Simulation summary

SrY2ZnO5 (Pnma); r2SCAN meta-GGA; density: 5.65 g/cm³; energy above competing phases: 39 meV/atom; cohesive energy: 6.00 eV/atom
ScTi2Mn (I4/mmm); r2SCAN meta-GGA; energy of formation: -0.04 eV/atom
MgAl2(CN2)4 (R-3m); r2SCAN meta-GGA; electronic permittivity by r2SCAN: 3.20
Sr3AlWN5 (P21/c); r2SCAN meta-GGA; volume: 16.1 Å³/atom
Sc2Mn3Fe (Cmcm), (112) surface; r2SCAN meta-GGA; surface energy: 1.77 J/m2
Ca2FeNbO6 (C2/c); HSE06 hybrid DFT; calculated band gap: 2.40 eV
GeSi2N4 (P-3m1); r2SCAN meta-GGA; calculated least direct gap: 4.07 eV
Fe5Si3 (I4/mcm); r2SCAN meta-GGA; lowest optical vibration at Γ: 137 cm⁻¹; highest vibration at Γ, without the longitudinal shift: 624 cm⁻¹